PBE0-D3(BJ) run on gaseous RuI3 finished: smallest Ru-I interatomic distance, central atom to ligand = 2.486 Å, maximum centre–ligand Ru–I bond distance = 2.523 Å, partial charge on the central Ru from IAO population analysis = 0.58 e, QTAIM atomic charge q(Ru) at the central atom = 0.64 e